Crystal & Symmetry & Functional & Result \\
\hline
CsAgTiO$_{3}$ & C2/c & DFT-r2SCAN & hole mass (at 11° from a) 1.1 m_e; hole mass (at 11° from the normal to the ab plane) 1.7 m_e; hole mass (along b) 12 m_e \\
KAg2UCl8 & P-1 & r2SCAN+U & hole mass (at 11° from b) 2.0 m_e; hole mass (at 14° from [101]) 6.6 m_e \\
dicopper chloride trihydroxide (Cu$_{2}$(OH)$_{3}$Cl) & P2$_{1}$/c & DFT-r2SCAN & hole mass (along a) 2.1 m_e \\
Li$_{3}$MnV(PO$_{4}$)$_{2}$F$_{2}$ & P$\bar{1}$ & r2SCAN+U & hole mass (at 29° from [111]) 7.4 m_e \\
indium(III) tungstate (In$_{2}$W$_{3}$O$_{12}$) & Pbcn & DFT-r2SCAN & hole mass (along b) 7.5 m_e; hole mass (along c) 9.2 m_e; hole mass (along a) 11 m_e \\
C$_{14}$H$_{11}$Br$_{2}$N & P2$_{1}$ & r2SCAN+rVV10 & hole mass (at 2° from a) 4.7 m_e; hole mass (along b) 7.8 m_e; hole mass (at 2° from the normal to the ab plane) 25 m_e \\
Cs2WF6 & P-3m1 & r2SCAN+U & hole mass (in the ab plane) 30 m_e; hole mass (along c) 40 m_e \\
BaLa$_{2}$TiN$_{4}$ & Cmcm & DFT-r2SCAN & hole mass (along a) 1.4 m_e; hole mass (along c) 5.9 m_e; hole mass (along b) 20 m_e \\
CsKGeS$_{3}$ & C2/m & r2SCAN+rVV10 & hole mass (along b) 2.7 m_e; hole mass (at 14° from the normal to the ab plane) 4.0 m_e; hole mass (at 14° from a) 7.9 m_e \\
Na$_{2}$Ce$_{2}$NpS$_{6}$ & C2/m & r2SCAN+rVV10 & hole mass (along b) 15 m_e; hole mass (at 2° from a) 17 m_e \\
C$_{8}$H$_{8}$Br$_{2}$ & P2$_{1}$/c & r2SCAN+rVV10 & hole mass (at 11° from the normal to the ab plane) 2.8 m_e; hole mass (at 11° from a) 11 m_e; hole mass (along b) 13 m_e \\
AlPSe$_{4}$ & I222 & r2SCAN+rVV10 & hole mass (along b) 1.2 m_e; hole mass (along a) 1.6 m_e; hole mass (along c) 2.2 m_e \\
Na2TiVO5 & Cmc21 & r2SCAN+U & hole mass (along a) 3.3 m_e; hole mass (along b) 17 m_e \\
arsenopyrite-type iridium dinitride & - & DFT-r2SCAN & hole mass (along b) 0.31 m_e; hole mass (at 17° from c) 0.38 m_e; hole mass (at 17° from the normal to the bc plane) 1.2 m_e \\
C$_{6}$H$_{4}$N$_{10}$S$_{2}$Zn & C2/c & r2SCAN+rVV10 & hole mass (along b) 2.8 m_e; hole mass (at 7° from c) 19 m_e; hole mass (at 7° from the normal to the bc plane) 39 m_e \\
FrAuNpTe$_{3}$ & Cmcm & r2SCAN+rVV10 & hole mass (along a) 0.49 m_e; hole mass (along c) 2.6 m_e \\